{"formula": "LiO2Br", "sg": "Cmcm", "xc": "DFT-LDA", "remark": "doubtful: it includes the strain energy of another functional's geometry", "E_f [eV/atom]": -0.95}
{"formula": "Lu4CTe3", "sg": "Cmmm", "xc": "v2-sregTM", "density of electronic states g(E) within roughly 0.2 eV on either side of the Fermi level [states/eV per atom]": 0.340}
{"formula": "Pd2Ge3", "sg": "P63/mmc", "xc": "r2SCAN meta-GGA", "density of electronic states g(E) within roughly 0.2 eV on either side of the Fermi level [states/eV per atom]": 0.337}
{"formula": "TiSnS4", "sg": "P-4m2", "xc": "r2SCAN meta-GGA", "directional harmonic mean hole mass ⟨1/mh*⟩⁻¹ [mₑ]": 0.616}